1. K3Fe2Se4 in Pnma: r²SCAN+rVV10 Pugh ratio (K/G) 1.83, longitudinal acoustic velocity 3.41 km/s, transverse speed of sound 1.92 km/s, average acoustic velocity 2.13 km/s, Debye temperature TD 211 K, lower limit of lattice thermal conductivity 0.44 W/m-K
2. C3H9In in R-3: r²SCAN+rVV10 centre of gravity of the occupied H 1s states with respect to the top of the valence band -5.62 eV